one-shot HSE06 on r²SCAN+rVV10 orbitals and geometries predicts that a substrate-free GeO2 film (tetragonal rutile, P42/mnm) with (001) orientation and 10 layers of cations (2×2 cell, with 4 H2O taken up on each face per 78 Å² cell) (remark: not checked against measurements) has an energy relative to bulk rutile (P42/mnm) and isolated H2O at 0 K of 120.8 meV per cation.